Computed values

LiRuO4 (Cmcm) by HSE06 → theoretical minimum direct energy gap 1.28 eV
BaSn2Te3 (Pmc21) by HSE06 → theoretical minimum direct energy gap 0.97 eV, theoretical E_g^SOC 0.84 eV, theoretical minimum direct band gap with spin-orbit coupling 0.91 eV
KNa2NiO2 (P21/c) by r²SCAN → theoretical minimum direct energy gap 0.99 eV
LiMgRhO4 (Imma) by HSE06 → theoretical minimum direct energy gap 1.97 eV